Calculations on GeFBr (No. 11) (lattice fixed to that of SnFBr) with HSE yield a calculated electronic band gap of 3.89 eV.
Calculations on Cu3Al2GaSe6 (No. 5) (lattice fixed to that of Cu3Al2InSe6) with r2SCAN0 yield a calculated electronic band gap of 2.36 eV.
Calculations on ZrPdSi (No. 62) (at a pressure of 4 GPa) with HISS yield a calculated electronic band gap of 0.00 eV.
With r2SCAN+SOC, we obtain for Ba3CaTi4O10 (No. 139) (lattice fixed to that of Ba3EuTi4O10) a calculated electronic band gap of 0.00 eV.
With HSE, we obtain for WNb5Al2 (No. 115) a calculated electronic band gap of 0.00 eV.
With r²SCAN, we obtain for BaSrAg2Au2Sn2Se8 (No. 3) (biaxially strained by -2% in the (001) plane) a calculated electronic band gap of 0.73 eV.
Calculations on Ti5Cu3Ru2 (No. 156) with GGA-PBEsol yield a calculated electronic band gap of 0.00 eV.
With r2SCAN+D3(BJ), we obtain for C3H3BrN2O3 (No. 11) (under biaxial strain of +1% in the (001) plane, other dimensions fixed) a calculated electronic band gap of 3.36 eV.